First-principles data

[r2SCAN+rVV10] single Cu adatom at an Sb-substituted close-packed step of Cu(100), with every second edge atom replaced by Sb (remark: this method missed its lab check on metal adatoms; the adatom is metastable, as it's lower once it enters or rearranges the surface; the added element's arrangement is assumed): E_ads at the step foot (vs. free atom, negative = bound) = -3.704 eV